DFT results

formula  symmetry  theory  result
Ba3PtIn3Sn2  P-62m  r2SCAN meta-GGA  nearest neighbours (Pt–In) 3.09 Å; nearest neighbours (In–Sn) 3.20 Å; nearest neighbours (Ba–Pt) 3.21 Å
K2CeYS4  P2/m  r²SCAN+rVV10  nearest neighbours (Y–S) 2.77 Å; nearest neighbours (Ce–S) 2.85 Å; nearest neighbours (K–S) 3.16 Å
BiCu4Sr2Sb3  P-4m2, no. 115  r2SCAN meta-GGA  nearest neighbours (Cu–Sb) 2.55 Å; nearest neighbours (Cu–Bi) 2.75 Å; nearest neighbours (Sr–Cu) 3.41 Å
Sn3AsTe2  C2/c, no. 15  r²SCAN+rVV10  nearest neighbours (Sn–As) 2.87 Å; nearest neighbours (Sn–Te) 3.06 Å